## AuMo (#221)
PBEsol results
density: 14.90 g cm⁻³
mean NN distance: 2.768 Å
cell parameter a: 3.196 Å
average distance from the Mo site to its 8 nearest neighbors: 2.768 Å